PBE0-1/3 gives a neutral Zr-on-Ni antisite in Zr2NiS4 [Cm] (35-atom cell) a calculated largest eigenvalue gap in the neighborhood of the Fermi level of 1.171 eV and a calculated E$_{gap}$ (HOMO-LUMO) of 1.171 eV.

HSE06 predicts that lutetium titanate [No. 12] has a calculated largest eigenvalue gap in the neighborhood of the Fermi level of 5.610 eV and a calculated E$_{gap}$ (HOMO-LUMO) of 5.610 eV.